Ga2InMgBa in F222, orthorhombic; r2SCAN; ΔEf: -0.49 eV atom⁻¹
ReCs3O4 in Imm2, orthorhombic; PBEsol; ΔEf: -1.65 eV atom⁻¹
Co2NiAl3 in P4/mmm; PBEsol; ΔEf: -0.64 eV atom⁻¹
Sc4SbS2 in Cmcm; r2SCAN; ΔEf: -1.62 eV atom⁻¹
GdTlS2 in R-3m; MS-B86bl; ΔEf: -1.45 eV atom⁻¹
ReMoP2 in P63/mmc; r2SCAN; ΔEf: -0.43 eV atom⁻¹
Cu2Ni7 in P-62m, hexagonal; HSE06 (remark: doubtful); ΔEf: 0.00 eV atom⁻¹
KGeO2H in Cmcm, orthorhombic; LDA (remark: doubtful: it includes the strain energy of another functional's geometry); ΔEf: -1.13 eV atom⁻¹
ordered Ge2.5Si0.5C2 in Cm, monoclinic; PBEsol; ΔEf: 0.58 eV atom⁻¹
SnBePSb in Cc, monoclinic; SCAN (remark: doubtful: it includes the strain energy of another functional's geometry); ΔEf: -0.10 eV atom⁻¹
C13H17I2N5O2Pt in P-1, triclinic; LDA (remark: doubtful: it includes the strain energy of another functional's geometry); ΔEf: -0.28 eV atom⁻¹
WPd3Rh5 in Imm2; PBEsol; ΔEf: -0.10 eV atom⁻¹
Au2Pd4Sn3 in P-1; OFR2 (remark: doubtful: it includes the strain energy of another functional's geometry); ΔEf: -0.29 eV atom⁻¹
TiFe2Al in P4/mmm; RPA@PBEsol (remark: doubtful: it includes the strain energy of another functional's geometry); ΔEf: -0.31 eV atom⁻¹
anti-CdI2-type Ta2C; PET-MAD-S 1.6 (machine-learned potential); ΔEf: -0.72 eV atom⁻¹; vs expt.: formation enthalpy = -210 kJ/mol (298.15 K)
Ru5Nb3Ti2 in P4/mmm, tetragonal; RPA@r2SCAN; ΔEf: -0.43 eV atom⁻¹